With hybrid DFT (HSE06), we obtain for Cr incorporated on the Ti sublattice in HfTi$_2$N in Cmmm (1 in 18) an energy of substitution of 2.44 eV.
With DFT (r2SCAN), we obtain for P incorporated on the N sublattice (site 1 of 6) in Al$_3$B$_4$N$_6$As in R3m (4.17% P) a DOS near E$_F$ (about ±0.4 eV) of 0.043 states/eV per atom.
Calculations on HfS$_2$ in Fd$\bar{3}$m with PET-MAD-S 1.6 (machine-learned potential) yield an atomic volume of 23.1 Å3/atom.
With MACE-MPA-0 (machine-learned potential), we obtain for a neutral O vacancy (next to 4 Zn) in MgCd2Zn2O5 in I-4m2 (50-atom cell, from the pure elements) a formation energy of 4.22 eV.